Compound; Symmetry; Case; Method; Result; experiment
H6OsSr2; Fm-3m; -; DFT-r2SCAN; "ρ 5.58 g/cm³; decomposition energy (negative if stable) -191 meV atom⁻¹; E_coh per atom 3.55 eV/atom"; -
Li3Ni5O10; P1; -; r²SCAN+U; "ρ 4.76 g/cm³; decomposition energy (negative if stable) 40 meV atom⁻¹"; -
FeSbTe; P21/c; no spin; DFT-r2SCAN; "ρ 8.29 g/cm³; E_coh per atom 3.13 eV/atom"; FeSbTe (arsenopyrite type, P21/c): density = 7.97 g/cm³ (298 K, X-ray density)
FeRh3Y2; P63/mmc; -; DFT-r2SCAN; "ρ 8.57 g/cm³; decomposition energy (negative if stable) 36 meV atom⁻¹; E_coh per atom 5.52 eV/atom; total density of states (TDOS) at EF 0.62 per eV per atom"; -
Eu3HgO; Pm-3m; -; DFT-r2SCAN; "ρ 8.91 g/cm³; decomposition energy (negative if stable) 18 meV atom⁻¹; E_coh per atom 3.42 eV/atom; total density of states (TDOS) at EF 1.24 per eV per atom"; -
zincblende GaSb; F-43m; -; r²SCAN+rVV10; "ρ 5.59 g/cm³; decomposition energy (negative if stable) -206 meV atom⁻¹; E_coh per atom 3.12 eV/atom"; density = 5610 kg/m³, or 5.61 g/cm³ (zincblende, 298 K), cohesive energy = 584 kJ/mol (zincblende, 298 K, atomization enthalpy from thermochemical data)
GdLa3O; P4/mmm; -; DFT-r2SCAN; "ρ 7.11 g/cm³; E_coh per atom 4.91 eV/atom; total density of states (TDOS) at EF 0.83 per eV per atom"; -
Mg2O3V; Immm; -; r²SCAN+U; "ρ 4.27 g/cm³; decomposition energy (negative if stable) 5 meV atom⁻¹"; -
Ni2O5Sr3; Immm; -; r²SCAN+U; "ρ 5.64 g/cm³; decomposition energy (negative if stable) 96 meV atom⁻¹"; -
FeH4KO14P4; P-1; -; r²SCAN+U+rVV10; "ρ 2.76 g/cm³; decomposition energy (negative if stable) -14 meV atom⁻¹"; -
MgNi2O3; P-3m1; -; DFT-r2SCAN; "ρ 5.76 g/cm³; decomposition energy (negative if stable) 20 meV atom⁻¹; E_coh per atom 5.02 eV/atom"; -
NiOZr3; Cmcm; -; DFT-PBEsol; "ρ 7.41 g/cm³; decomposition energy (negative if stable) -30 meV atom⁻¹; total density of states (TDOS) at EF 0.63 per eV per atom"; -
HfReTa; Imma; -; DFT-r2SCAN; "ρ 16.39 g/cm³; decomposition energy (negative if stable) -40 meV atom⁻¹; E_coh per atom 7.68 eV/atom; total density of states (TDOS) at EF 0.39 per eV per atom"; -
C14 Laves phase Mo2Ni3Si; -; -; DFT-r2SCAN; "ρ 9.11 g/cm³; decomposition energy (negative if stable) 7 meV atom⁻¹; E_coh per atom 5.33 eV/atom; total density of states (TDOS) at EF 0.72 per eV per atom"; -
Fe; Fm-3m; -; DFT-r2SCAN; "ρ 7.38 g/cm³; decomposition energy (negative if stable) 285 meV atom⁻¹; E_coh per atom 4.38 eV/atom; total density of states (TDOS) at EF 0.87 per eV per atom"; "Fe (Im-3m): density = 7870 kg/m³, or 7.87 g/cm³ (at STP); Fe (bcc, Im-3m): cohesive energy = 418 kJ/mol"
LiSrSb; Pnma; -; DFT-r2SCAN; "ρ 4.35 g/cm³; decomposition energy (negative if stable) -79 meV atom⁻¹; E_coh per atom 3.11 eV/atom"; -